{"formula": "La3Sb", "sg": "Pm-3m", "xc": "isotropic Eliashberg theory in PBEsol", "superconducting transition temperature from isotropic Eliashberg theory [K]": 4.5}
{"formula": "Bi2ThO3S2", "sg": "P4/nmm", "xc": "r2SCAN+rVV10", "E_form [eV per atom]": -2.07}
{"formula": "Nd2Ti2O7", "sg": "P21", "xc": "PBEsol", "remark": "4f moments left out", "total magnetic moment per atom [Bohr magnetons per atom]": 0.00}
{"formula": "Mn2Ga2S5", "sg": "P-3m1", "xc": "r2SCAN+rVV10", "total magnetic moment per atom [Bohr magnetons per atom]": 0.00}